Relaxed structures from a DFT study of these cases:
- bulk polar (Pca21) Hf0.5Zr0.5O2; ordered alloy, stress-free
- bulk rock-salt VN; stress-free
- a shorted capacitor of polar (Pca21) Hf0.5Zr0.5O2 (001) between V-ended VN(111) electrodes; 8 cation planes thick, ordered alloy, rock-salt VN strained to fit the film, abrupt single-domain model

They can include metastable forms, forms that only their symmetry keeps from distorting, and reference structures, such as a clean host or a free molecule. Many lattices were held, and may come from another functional. Learned potentials proposed many of the starting structures, and made any amorphous part.

A periodic stack of film and electrode (24 Hf, 40 N, 96 O, 50 V and 24 Zr atoms), relaxed in r2SCAN+rVV10 with its third lattice vector free:
234
Lattice="5.2453 0 0 0.0046 15.1053 0 -2.4102 -4.0268 31.6218" pbc="T T T"
Zr 2.455 2.494 0.027
Zr 2.412 7.6 0.006
Hf 5.067 14.992 0.007
Hf 5.084 4.976 0.056
Hf 5.184 9.958 0.081
Zr 2.579 12.612 0.067
O 3.386 0.846 0.721
O 3.365 5.936 0.72
O 0.726 1.541 0.76
O 0.743 6.616 0.761
O 3.421 10.978 0.797
O 0.795 11.584 0.796
O 4 3.507 1.116
O 1.356 3.976 1.119
O 4.059 8.601 1.192
O 1.424 13.983 1.151
O 1.427 8.975 1.301
O 4.088 13.612 1.277
Zr 2.796 -0.109 2.539
Hf 0.15 2.571 2.485
Zr 2.77 4.945 2.489
Hf 0.174 7.626 2.552
Zr 2.816 9.966 2.577
Hf 0.197 12.632 2.553
O 4.541 0.894 3.236
O 1.913 1.605 3.185
O 4.545 5.919 3.207
O 1.916 6.634 3.227
O 1.963 11.683 3.236
O 4.592 10.945 3.267
O 3.84 3.56 3.711
O 1.197 3.951 3.716
O 3.872 8.574 3.781
O 1.227 8.989 3.812
O 3.871 13.621 3.788
O 1.224 14.034 3.753
Zr 2.454 2.571 5.029
Hf -0.17 4.916 5.023
Hf -0.171 -0.121 5.056
Zr 2.45 7.604 5.085
Hf -0.157 9.945 5.091
Zr 2.472 12.641 5.084
O 3.309 0.848 5.704
O 0.687 1.589 5.721
O 3.316 5.879 5.702
O 0.678 6.62 5.742
O 3.315 10.91 5.731
O 0.688 11.66 5.749
O 4.03 3.538 6.268
O 1.385 3.954 6.269
O 4.022 8.568 6.327
O 1.38 8.985 6.336
O 4.033 13.612 6.315
O 1.384 14.025 6.3
Zr 2.794 -0.106 7.586
Hf 0.172 2.589 7.555
Zr 2.791 4.929 7.569
Hf 0.176 7.621 7.601
Zr 2.801 9.955 7.615
Hf 0.177 12.652 7.589
O 4.574 0.874 8.239
O 1.941 1.627 8.212
O 4.57 5.903 8.244
O 1.947 6.66 8.231
O 1.953 11.696 8.226
O 4.579 10.934 8.264
O 1.229 -1.073 8.829
O 3.871 3.547 8.807
O 1.224 3.964 8.811
O 3.876 13.616 8.835
O 3.879 8.573 8.861
O 1.232 8.997 8.866
Hf -0.167 -0.126 10.092
Zr 2.46 2.581 10.089
Hf -0.168 4.922 10.088
Zr 2.445 7.621 10.139
Hf -0.177 9.941 10.135
Zr 2.46 12.636 10.114
O 3.303 0.838 10.725
O 0.678 1.6 10.749
O 3.295 5.87 10.722
O 3.288 10.892 10.745
O 0.661 11.681 10.746
O 0.665 6.644 10.771
O 4.021 3.542 11.339
O 1.38 3.961 11.336
O 1.37 -1.078 11.351
O 4.002 8.563 11.401
O 1.358 9.004 11.403
O 4.025 13.608 11.356
Zr 2.798 -0.117 12.605
Hf 0.182 2.59 12.586
Zr 2.792 4.955 12.612
Hf 0.177 12.634 12.616
Hf 0.177 7.632 12.659
Zr 2.798 9.961 12.679
O 1.964 1.639 13.225
O -0.649 5.873 13.23
O 1.973 6.703 13.231
O -0.631 10.88 13.231
O 1.978 11.738 13.196
O -0.658 0.864 13.256
O 3.877 -1.504 13.878
O 1.243 -1.062 13.878
O 3.894 3.541 13.866
O 1.232 3.971 13.863
O 3.891 8.547 13.952
O 1.241 9.013 13.957
Hf -0.191 -0.142 15.105
Zr 2.469 2.602 15.092
Hf -0.202 4.909 15.115
Zr 2.416 12.666 15.149
Zr 2.417 7.619 15.204
Hf -0.219 9.932 15.184
O 3.228 10.881 15.599
O 0.601 11.726 15.643
O 3.378 0.92 15.743
O 3.251 5.831 15.658
O 0.604 6.67 15.676
O 0.765 1.534 15.759
O 3.916 -1.443 16.411
O 1.287 -1.002 16.447
O 1.32 3.935 16.39
O -1.236 3.501 16.458
O 3.884 8.572 16.54
O 1.248 9.015 16.548
Hf 0.104 12.691 17.538
Zr 2.759 0.034 17.61
Hf 0.277 2.493 17.555
Zr 2.762 4.823 17.624
Hf 0.101 7.545 17.627
Zr 2.715 10.08 17.676
O 1.955 11.978 18.032
O 1.865 6.599 18.085
O -0.699 10.93 18.052
O -0.749 5.781 18.191
O -0.538 0.698 18.347
N 2.161 1.855 18.603
V -0.893 -0.842 19.935
V -1.021 1.916 19.899
V 1.755 -2.411 19.955
V 1.657 3.316 19.974
V -0.889 4.916 20.021
V 1.702 6.399 20.009
V -0.81 11.203 20.015
V 1.73 0.643 20.181
V -0.789 8.189 20.272
V 1.946 9.51 20.292
N 0.047 -2.341 20.965
N 2.598 -0.988 20.979
N -0.015 0.534 21.049
N -0.133 3.459 20.974
N 2.613 4.849 20.983
N 0.059 6.581 20.963
N 2.643 7.871 20.953
N 0.121 9.669 20.991
N 2.745 11.104 20.985
O 2.705 2.052 21.216
V 3.555 -2.481 22.028
V 0.81 2.109 22.047
V 3.529 6.393 21.981
V 0.897 11.222 22.04
V 0.866 4.976 22.053
V -1.677 0.364 22.163
V -1.529 9.63 22.344
V 0.887 -0.982 22.402
V 1.064 8.083 22.379
V 3.502 3.618 22.495
N 1.865 -2.533 23.275
N -0.877 2.041 23.336
N 1.682 3.494 23.334
N -0.749 5.145 23.315
N 1.831 6.425 23.257
N -0.806 8.057 23.3
N 1.888 9.676 23.311
N -0.776 11.203 23.297
N -0.919 -0.965 23.354
N 1.714 0.536 23.355
V 0.155 -2.282 24.412
V 2.606 1.886 24.425
V 2.789 4.877 24.416
V 0.133 6.743 24.399
V 2.513 7.975 24.382
V 0.114 9.634 24.38
V 2.411 -1.131 24.597
V -0.201 0.726 24.617
V -0.108 3.699 24.592
V 2.645 11.073 24.59
N -1.7 -2.493 25.644
N 0.969 5.093 25.608
N -1.676 6.555 25.555
N 0.962 8.141 25.605
N -1.612 9.582 25.559
N 0.858 11.227 25.582
N 0.737 -0.843 25.72
N -1.866 0.448 25.709
N 0.879 2.074 25.67
N -1.846 3.427 25.675
V 1.765 -2.334 26.644
V -0.755 4.848 26.647
V 1.932 9.874 26.638
V -0.878 1.927 26.716
V 1.873 6.672 26.826
V -0.759 7.969 26.784
V -0.899 11.049 26.823
V -0.977 -1.016 26.939
V 1.625 0.598 26.934
V 1.684 3.614 26.883
N 2.733 8.273 27.818
N 0.164 9.559 27.805
N 2.74 5.123 27.856
N 0.062 6.425 27.879
N 0.041 -2.485 27.976
N 2.638 2.003 27.998
N -0.17 3.515 28.009
N 2.496 11.183 27.96
N 2.545 -1.042 28.094
N -0.076 0.606 28.117
V -1.702 6.69 28.744
V 1.003 7.997 28.724
V 1.001 4.944 28.808
V -1.569 9.759 28.782
V -1.75 -2.604 28.894
V 0.786 -0.922 28.936
V 0.865 2.173 28.931
V -1.831 0.46 28.965
V -2.065 3.555 28.998
V 0.572 11.086 29.007
O -0.711 8.121 29.911
O 1.917 6.599 29.957
O 1.585 3.645 30.236
O -1.03 11.056 30.231
O -1.111 4.987 30.301
O 1.574 9.673 30.261
